Task: estimate the r²SCAN+U result for beta-Mg2P2O7 (space group C2/m) (no spin).
Answer: ρ_calc 3.15 g/cc
In experiments on Mg2P2O7 (monoclinic, P21/c), the density is 3.058 g/cm³.

Task: estimate the DFT (r2SCAN) result for CsSbSe2 (space group #2) (nonmagnetic calculation).
Answer: ρ_calc 4.15 g/cc and atomization energy per atom 2.90 eV per atom
In experiments on CsSbSe2 (P21/c), the density is 4.92 g/cm³ (direct density measurement).

Task: estimate the r²SCAN+rVV10 result for Ca3MgSb2N6 (space group #12).
Answer: ρ_calc 5.22 g/cc, formation energy with respect to competing phases -4 meV per atom and atomization energy per atom 4.29 eV per atom

Task: estimate the DFT (r2SCAN) result for CaLu2ZrS6 (space group #12).
Answer: ρ_calc 4.51 g/cc, formation energy with respect to competing phases 0 meV per atom and atomization energy per atom 5.62 eV per atom

Q: What does HSEsol give for Mg8Cd7Zn16SnTe32 (space group #111)?
A: The ρ_calc is 5.23 g/cc.

Task: estimate the DFT (r2SCAN) result for In15IrV15AsO64 (space group #1).
Answer: ρ_calc 5.92 g/cc

Q: What does r²SCAN+rVV10 give for Nb4AsSe (space group #51)?
A: The ρ_calc is 7.99 g/cc, the formation energy with respect to competing phases is 103 meV per atom, the atomization energy per atom is 6.03 eV per atom and the electronic DOS g(E_F) is 0.43 per eV per atom.

Task: estimate the r²SCAN+rVV10 result for Y2Bi2Ni2ThO4 (space group #139).
Answer: ρ_calc 8.68 g/cc, formation energy with respect to competing phases 136 meV per atom, atomization energy per atom 6.14 eV per atom and electronic DOS g(E_F) 0.35 per eV per atom

Q: What does DFT (r2SCAN) give for TlSc3S5 (space group #11)?
A: The ρ_calc is 3.99 g/cc, the formation energy with respect to competing phases is 9 meV per atom and the atomization energy per atom is 5.14 eV per atom.

Task: estimate the DFT (r2SCAN) result for Pt2In3 (space group #164).
Answer: ρ_calc 12.08 g/cc, formation energy with respect to competing phases 41 meV per atom, atomization energy per atom 4.29 eV per atom and electronic DOS g(E_F) 0.28 per eV per atom

Task: estimate the r²SCAN+rVV10 result for RbKCa4Cl10 (space group #12).
Answer: ρ_calc 1.92 g/cc and atomization energy per atom 4.12 eV per atom

Q: What does DFT (r2SCAN) give for MgGa2SiN4 (space group Pmn21)?
A: The ρ_calc is 4.69 g/cc, the formation energy with respect to competing phases is 6 meV per atom and the atomization energy per atom is 4.91 eV per atom.